{"formula": "a CuInP2S6-type monolayer of CuScP2Se6", "case": "uniform polarization reversal at fixed lattice", "xc": "r2SCAN+rVV10", "remark": "not checked against measurements", "polarisation switching barrier [meV per 10-atom cell]": 36.65}
{"formula": "CuInP₂Se₆ (monolayer, CuInP₂S₆-type)", "case": "under -2% biaxial strain, homogeneous polarization switching with fixed lattice constants", "xc": "GGA-PBEsol", "remark": "not checked against measurements", "polarisation switching barrier [meV per 10-atom cell]": 15.43}